Calculated properties

Q: What does PBE0 give for cubic perovskite PbTiO3?
A: The calculated band gap is 3.39 eV.

Q: What does PBEsol give for HfSn3Se8 (space group No. 65)?
A: The volume is 25.2 Å³/atom.

Q: What does r2SCAN give for an atomically thin sheet of GaTe (uniaxial strain εyy = +4%, y in-plane and ⊥ shortest lattice vector) (remark: doubtful)?
A: The mean electron effective mass is 0.26 m_e.

Q: What does SevenNet-l3i5 (machine-learned potential) give for FeCo2Pt (space group P2/m)?
A: The formation energy is -0.07 eV/atom.

Q: What does r2SCAN give for HfZrTiN3 (space group Imm2)?
A: The density of states within about 0.2 eV of the Fermi level is 0.387 states/eV per atom.

Q: What does PBEsol give for TlTaS3 (space group No. 62) (+1.5% [100] uniaxial strain)?
A: The energy relative to the unstrained cell is 0.266 meV/atom and the uniaxial stress, positive in tension is 0.323 GPa.

Q: What does PBEsol give for an atomically thin sheet of Ta2SiSe2?
A: The work function is 4.77 eV.

Q: What does PBEsol give for Al5As4Sb (space group I-4m2) (-0.5% biaxial strain in the (001) plane)?
A: The lattice constant a is 4.070 Å, the lattice constant c is 28.97 Å, the density is 3.849 g/cm³, the mean distance to the nearest neighbour is 2.485 Å, the shortest distance from Al to its first shell of neighbours is 2.470 Å and the longest distance from Al to its first shell of neighbours is 2.612 Å.